MnPtSe3 (space group #12) by r2SCAN+rVV10 => max. atomic moment 4.18 Bohr magnetons, J_s 0.00 T, ferromagnetic stabilization energy relative to the lowest competing magnetic order -76.5 meV per magnetic atom
La3SiBi2 (space group Cmcm) by DFT (r2SCAN) => mean atomic volume 33.9 Å³/atom